| Formula | Symmetry | Functional | Result |
|---|---|---|---|
| ScCr(BO3)2 | R-3 | r2SCAN+U | ab-plane hole mass 3.0 m_e; hole eff. mass (c direction) 1.7 m_e |
| Ba2MnPuS5 | Cmc21 | r2SCAN+rVV10 | hole eff. mass (c direction) 2.0 m_e; a-axis hole effective mass 5.2 m_e; mh* along b 28 m_e |
| K2Np3O8(SeO3)2 | P-1 | r2SCAN | effective mass of holes in the [1−1−1] direction 36 m_e |
| Li2PbPuS4 | P2/m | r2SCAN | hole mass 6° off the ab-plane normal 0.50 m_e; mh* along b 1.6 m_e; valence-band hole effective mass at an angle of 6° to a 3.7 m_e |
| AgMg3(CO3)4 | C2 | r2SCAN | effective mass of holes in a direction inclined at 6° to [10−1] 6.7 m_e; mh* along b 44 m_e; effective mass of holes in a direction inclined at 19° to [101] 48 m_e |
| AgMnO2 | Cmcm | r2SCAN+U | hole eff. mass (c direction) 1.9 m_e; mh* along b 1.9 m_e; a-axis hole effective mass 3.7 m_e |
| Cs2TcI5Br | I4mm | r2SCAN+rVV10 | ab-plane hole mass 0.62 m_e; hole eff. mass (c direction) 21 m_e |
| CsLaO2 | R-3m | r2SCAN | ab-plane hole mass 1.6 m_e; hole eff. mass (c direction) 1.9 m_e |
| MgCoMn3O8 | C2/m | r2SCAN+U | valence-band hole effective mass at an angle of 3° to a 0.94 m_e; mh* along b 2.2 m_e; hole mass 3° off the ab-plane normal 14 m_e |
| BaBeTh2N4 | Cmcm | r2SCAN | a-axis hole effective mass 0.94 m_e; mh* along b 2.8 m_e; hole eff. mass (c direction) 6.7 m_e |
| Cs2RaAm2O7 | I4/mmm | r2SCAN | ab-plane hole mass 3.7 m_e |
| Li2MgPuSe4 | P2/m | r2SCAN | effective mass of holes in a direction inclined at 11° to [101] 0.74 m_e; effective mass of holes in a direction inclined at 11° to [10−1] 1.7 m_e; mh* along b 8.6 m_e |